ordered ZnSn0.5Ge0.5N2 (I-4), +0.5% uniaxial deformation along [001] by DFT (PBEsol) → cell volume per atom 12.3 Å^3/atom